Computed values

Zn3SSeTe in P3m1 was studied in SevenNet-l3i5 (machine-learned potential), where its ΔHf equals -0.62 eV/atom. Within DFT (r2SCAN), PtPdSi in P63/mmc, #194 (remark: doubtful: it includes the strain energy of another functional's geometry) is found to have a ΔHf of -0.37 eV/atom. MgAg2SiO4 in I-4, #82 was studied in DFT (PBEsol), where its ΔHf equals -1.80 eV/atom. Within DFT (LDA), ordered TiS0.5Se1.5 in P3m1, #156 (remark: doubtful: it includes the strain energy of another functional's geometry) is found to have a ΔHf of -1.09 eV/atom. La2ScAlO6 in P4/mmm, #123 was studied in DFT (r2SCAN) (remark: doubtful: it includes the strain energy of another functional's geometry), where its ΔHf equals -3.62 eV/atom. Within PET-OMat-S (machine-learned potential), ordered CoCuIn0.5Al0.5 in P-6m2, #187 is found to have a ΔHf of 0.04 eV/atom. Within DFT (LDA), Mg2CdWTe6 in Fm-3m, #225 (remark: doubtful: it includes the strain energy of another functional's geometry) is found to have a ΔHf of 0.41 eV/atom. Ru4PbSi3 in R3 was studied in rSCAN, where its ΔHf equals -0.23 eV/atom. Within DFT (PBE), YCrGe2 in Cmcm, #63 (remark: doubtful: it includes the strain energy of another functional's geometry) is found to have a ΔHf of -0.29 eV/atom. Within SevenNet-l3i5 (machine-learned potential), KInSe2 in P-4m2, #115 is found to have a ΔHf of -0.85 eV/atom. Zn6S4SeTe in P3m1, #156 was studied in PET-OMat-S (machine-learned potential), where its ΔHf equals -0.70 eV/atom. MoZr2VN4 in P4mm, #99 was studied in DFT (LDA) (remark: doubtful: it includes the strain energy of another functional's geometry), where its ΔHf equals -1.72 eV/atom. PtCu4 in R-3m, #166 was studied in PET-OMat-S (machine-learned potential), where its ΔHf equals -0.05 eV/atom. Within MACE-MPA-0 (machine-learned potential), ordered Mg0.4Zn0.6O in I-4m2, #119 is found to have a ΔHf of -2.04 eV/atom. Hf4In2BO in P-3m1, #164 was studied in AM05 (remark: doubtful: it includes the strain energy of another functional's geometry), where its ΔHf equals -0.87 eV/atom. Within SevenNet-l3i5 (machine-learned potential), ordered Sn2.5Ge0.5C2 in R3m, #160 (remark: doubtful: it includes the strain energy of another functional's geometry) is found to have a ΔHf of 0.74 eV/atom. Within PW91, TlCuI3 in P63/mmc, #194 (remark: doubtful: it includes the strain energy of another functional's geometry) is found to have a ΔHf of -0.35 eV/atom. Ba10InAl10Pb in Pmm2, #25 was studied in DFT (PBEsol), where its ΔHf equals -0.34 eV/atom. rock-salt GaP in Fm-3m was studied in PBE+D3 (remark: doubtful: it includes the strain energy of another functional's geometry), where its ΔHf equals -0.06 eV/atom. When GaP (sphalerite, F-43m) is measured, the formation enthalpy is -24.4 kcal/mol (298 K, dissociation pressure). α-quartz SiO2 in P3121 was studied in PBE+D3(BJ), where its ΔHf equals -2.83 eV/atom. In the lab, it shows a formation enthalpy of -910.94 kJ/mol (alpha, 298 K). ordered AgMg0.5Zn0.5H3 in Fm-3m, #225 was studied in DFT (PBEsol), where its ΔHf equals 0.44 eV/atom. ordered Na0.6K0.4F in R-3m, #166 was studied in SevenNet-l3i5 (machine-learned potential), where its ΔHf equals -2.74 eV/atom. Nb6AlAs in Pm-3, #200 was studied in PET-OMAD-S (machine-learned potential), where its ΔHf equals -0.29 eV/atom. Within DFT (PBEsol), ordered BaTi0.5Zr0.5O3 in P4/mmm, #123 (remark: doubtful: it includes the strain energy of another functional's geometry) is found to have a ΔHf of -3.28 eV/atom. Within DFT (r2SCAN), HgZnS2 in Cm is found to have a ΔHf of -0.56 eV/atom. ordered WS1.25Se0.75 in P3m1, #156 was studied in PBE+D3(BJ), where its ΔHf equals -0.79 eV/atom. ZrTiTaN3 in P-3m1, #164 (P-3m1 order with 33% unlike pairs) was studied in PET-MAD-S 1.6 (machine-learned potential), where its ΔHf equals -1.64 eV/atom. Within DFT (PBEsol), CuCoAl2 in P4/mmm, #123 is found to have a ΔHf of -0.41 eV/atom. LaScO3 in P2/m, #10 was studied in DFT (PBE), where its ΔHf equals -3.36 eV/atom. ordered Ti0.5Hf0.5Si in Pmmm, #47 was studied in DFT (PBE) (remark: doubtful: it includes the strain energy of another functional's geometry), where its ΔHf equals -0.47 eV/atom. InGaNSb in Pmm2, #25 was studied in DFT (PBE) (remark: doubtful: it includes the strain energy of another functional's geometry), where its ΔHf equals 0.16 eV/atom. Li3AuH4O4 in Cm was studied in SevenNet-l3i5 (machine-learned potential), where its ΔHf equals -1.23 eV/atom.